Q: What does HSE06 on r2SCAN geometries give for an In atom (bonded to 6 O; 3.05 Å from the defect) at interstitial H (charge +1; as a hydroxyl; nearest metals Zn at 2.4 Å, Ga at 2.5 Å, In at 2.8 Å, In at 2.9 Å and Zn at 2.9 Å) in a-InGaZnO4 (remark: such values missed their lab check, which had only other elements; a learned potential made the glass; includes a lasting rearrangement of the glass; the sign means little, as η is near 1)?
A: The ¹¹⁵In NQCC (C_Q) is -144 MHz.